Simulation summary

DFT-r2SCAN run on SrCuMnSe3(110) slab (#63), 3.7 Å film finished: total magnetic moment per atom = 0.67 μB/atom
DFT-r2SCAN run on Sc4PdIn3(110) slab (#123), 7.0 Å film finished: calculated VBM–CBM gap = 0.00 eV
PET-OMat-S (machine-learned potential) run on TiTaSb(001) slab (#139), 21.4 Å film finished: surface formation energy = 0.58 J/m²
PBEsol+U run on VMoF6 (#148) finished: largest atomic spin magnetic moment = 2.300 Bohr magnetons